Calculated properties

[PBEsol+DMFT] Co4Ga3Al (space group R-3m): largest paramagnetic-state d-shell local moment at long times = 0.199 μ_B, maximum instantaneous local moment of a d shell = 1.362 μ_B, ratio of the quasiparticle effective mass to the band mass = 1.464
[PBEsol+DMFT] YRu3Ni2 (space group #191): largest paramagnetic-state d-shell local moment at long times = 0.182 μ_B, maximum instantaneous local moment of a d shell = 1.565 μ_B, ratio of the quasiparticle effective mass to the band mass = 1.320
[PBEsol+DMFT] MgTaCo2 (space group #225), using the MgTaIr2 cell parameters: largest paramagnetic-state d-shell local moment at long times = 0.518 μ_B, maximum instantaneous local moment of a d shell = 1.500 μ_B, ratio of the quasiparticle effective mass to the band mass = 2.023
[PBEsol+DMFT] La2NiCuSi4 (space group #38), -2.4% isotropic strain within the (001) plane: largest paramagnetic-state d-shell local moment at long times = 0.011 μ_B, maximum instantaneous local moment of a d shell = 0.979 μ_B, ratio of the quasiparticle effective mass to the band mass = 1.043
[PBEsol+DMFT] CdSr2RhO5 (space group #71): largest paramagnetic-state d-shell local moment at long times = 0.272 μ_B, maximum instantaneous local moment of a d shell = 1.359 μ_B, ratio of the quasiparticle effective mass to the band mass = 1.308
[PBEsol+DMFT] Co3Pt (space group #139): largest paramagnetic-state d-shell local moment at long times = 0.909 μ_B, maximum instantaneous local moment of a d shell = 1.677 μ_B, ratio of the quasiparticle effective mass to the band mass = 2.375
[PBEsol+DMFT] TiTaO4 (space group #13): largest paramagnetic-state d-shell local moment at long times = 0.859 μ_B, maximum instantaneous local moment of a d shell = 1.325 μ_B
[PBEsol+DMFT] V3Te4 (space group #12), +1.5% shear, axes [100] and [010]: largest paramagnetic-state d-shell local moment at long times = 2.348 μ_B, maximum instantaneous local moment of a d shell = 2.769 μ_B
[PBEsol+DMFT] strontium molybdate(IV) (SrMoO3) (space group #74): largest paramagnetic-state d-shell local moment at long times = 0.475 μ_B, maximum instantaneous local moment of a d shell = 1.763 μ_B, ratio of the quasiparticle effective mass to the band mass = 1.502
[PBEsol+DMFT] PtCo7 (space group #187): largest paramagnetic-state d-shell local moment at long times = 0.883 μ_B, maximum instantaneous local moment of a d shell = 1.660 μ_B, ratio of the quasiparticle effective mass to the band mass = 2.181
[PBEsol+DMFT] CrSi (space group P213): largest paramagnetic-state d-shell local moment at long times = 0.591 μ_B, maximum instantaneous local moment of a d shell = 2.021 μ_B, ratio of the quasiparticle effective mass to the band mass = 1.585
[PBEsol+DMFT] 1:2 ordered perovskite barium nickel niobate, uniaxial [11-20] strain of -0.75%: largest paramagnetic-state d-shell local moment at long times = 1.867 μ_B, maximum instantaneous local moment of a d shell = 1.909 μ_B
[PBEsol+DMFT] TlFeF6 (space group #148): largest paramagnetic-state d-shell local moment at long times = 4.794 μ_B, maximum instantaneous local moment of a d shell = 4.813 μ_B
[PBEsol+DMFT] La2TiZnAs2O2 (space group #115): largest paramagnetic-state d-shell local moment at long times = 0.487 μ_B, maximum instantaneous local moment of a d shell = 1.696 μ_B, ratio of the quasiparticle effective mass to the band mass = 1.350
[PBEsol+DMFT] LaMnSbO6 (space group #149), -1% isotropic strain within the (0001) plane: largest paramagnetic-state d-shell local moment at long times = 2.954 μ_B, maximum instantaneous local moment of a d shell = 3.155 μ_B
[PBEsol+DMFT] Ti2Mo2C3N (space group #166), using the Ti2Cr2C3N cell parameters: largest paramagnetic-state d-shell local moment at long times = 0.019 μ_B, maximum instantaneous local moment of a d shell = 1.705 μ_B, ratio of the quasiparticle effective mass to the band mass = 1.083